Calculated properties

a photodiode's simulation (drift-diffusion, with HSE06's gap and AMSET on r²SCAN's bands) run on monoclinic Ba6Y2Al4O15 (space group P2/c) finished: photodetector bandwidth = 1.57 GHz, bandwidth-efficiency product (BEP) = 1.57 GHz, saturation photocurrent per unit area = 237.9 A/cm², QE at 193 nm = 100 %
r2SCAN run on Heusler Ru2TiAl (space group Fm-3m) finished: bulk modulus B0 = 226 GPa
r2SCAN run on tetragonal Ga2SnGe5 (space group P-42m) finished: theoretical Eg = 0.0 eV
HSE06 run on triclinic Cs2SnTe3 (space group P-1) finished: atomic volume = 51 Å3/atom